DFT results

* CsInCl2 (Cmcm): optB88-vdW directionally averaged hole effective mass (harmonic mean) 0.742 m₀